First-principles data

NaAlPH in P63mc, (0001) surface; r²SCAN; surface energy γ 0.5 J m-2
(01$\bar{1}$)-oriented Ba$_{4}$Bi$_{2}$O$_{9}$ surface in P$\bar{1}$, No. 2; r²SCAN; surface energy γ 0.7 J m-2
wulfenite (PbMoO$_{4}$) in I4$_{1}$/a, No. 88, (112) face; r²SCAN; surface energy γ 0.3 J m-2
(311)-oriented ordered W$_{0.25}$Mo$_{0.75}$ surface in Fm$\bar{3}$m, No. 225; r²SCAN; surface energy γ 3.5 J m-2
(0001)-oriented PbSb2O6-type CaSb$_{2}$O$_{6}$ surface in P$\bar{3}$1m, No. 162; r²SCAN (remark: may be polar); surface energy γ 2.2 J m-2
(100)-oriented h-TiAl$_{2}$ surface; r²SCAN; surface energy γ 1.9 J m-2
(211)-oriented LiAlTe$_{2}$ surface in I$\bar{4}$2d, No. 122; r²SCAN+rVV10; surface energy γ 0.6 J m-2
(11$\bar{2}$)-oriented C$_{22}$H$_{4}$O$_{2}$F$_{8}$ surface in P$\bar{1}$, No. 2; r²SCAN+rVV10; surface energy γ 0.1 J m-2
(110)-oriented KBaP surface in F$\bar{4}$3m, No. 216; r²SCAN; surface energy γ 0.4 J m-2
(111)-oriented Cu$_{2}$CdGeTe$_{2}$Se$_{2}$ surface in C2, No. 5; r²SCAN (remark: may be polar); surface energy γ 0.4 J m-2
(105)-oriented Nb$_{3}$Al$_{2}$ surface in I4/mmm, No. 139; r²SCAN; surface energy γ 2.0 J m-2
Ca(OH)Cl in P63mc, (10-10) surface; r²SCAN+rVV10; surface energy γ 0.6 J m-2